1. C16H32Cl2Ga2N2O2 in No. 2: r²SCAN+rVV10 Ga quadrupolar coupling magnitude 97.5 MHz, highest pure quadrupole resonance frequency of gallium 50.4 MHz, electric field gradient Vzz at O -13.3 ×10²¹ V/m², EFG asymmetry parameter η at the O site 0.84, O quadrupolar coupling magnitude 8.21 MHz, highest pure quadrupole resonance frequency of oxygen 2.23 MHz
2. HfNiP in No. 187: DFT (r2SCAN) Ni quadrupolar coupling magnitude 3.76 MHz, highest pure quadrupole resonance frequency of nickel 1.88 MHz, electric field gradient Vzz at P 0.51 ×10²¹ V/m², EFG asymmetry parameter η at the P site 0.00
3. MgNi2Ga2 in No. 127: DFT (r2SCAN) Ni quadrupolar coupling magnitude 7.05 MHz, highest pure quadrupole resonance frequency of nickel 3.67 MHz, electric field gradient Vzz at Ga -3.34 ×10²¹ V/m², EFG asymmetry parameter η at the Ga site 0.83, Ga quadrupolar coupling magnitude 13.8 MHz, highest pure quadrupole resonance frequency of gallium 7.66 MHz
4. Li2LaNpO6 in No. 148: DFT (r2SCAN) O quadrupolar coupling magnitude 1.96 MHz, highest pure quadrupole resonance frequency of oxygen 0.576 MHz
5. CuC3N3H4Br in No. 2: r²SCAN+rVV10 Br quadrupolar coupling magnitude 86.9 MHz, highest pure quadrupole resonance frequency of bromine 45.1 MHz
6. Ce2VZnAs2O2 in No. 115: DFT (r2SCAN) Zn quadrupolar coupling magnitude 7.48 MHz, highest pure quadrupole resonance frequency of zinc 2.24 MHz, electric field gradient Vzz at As -8.16 ×10²¹ V/m², EFG asymmetry parameter η at the As site 0.94, As quadrupolar coupling magnitude 61.4 MHz, highest pure quadrupole resonance frequency of arsenic 34.9 MHz
7. V5CrGe2 in No. 115: DFT (r2SCAN) Ge quadrupolar coupling magnitude 5.52 MHz, highest pure quadrupole resonance frequency of germanium 0.887 MHz
8. BaNiPdGa in R3m: DFT (r2SCAN) Ni quadrupolar coupling magnitude 14.4 MHz, highest pure quadrupole resonance frequency of nickel 7.18 MHz, electric field gradient Vzz at Pd 10.9 ×10²¹ V/m², EFG asymmetry parameter η at the Pd site 0.00, Pd quadrupolar coupling magnitude 174 MHz, highest pure quadrupole resonance frequency of palladium 52.2 MHz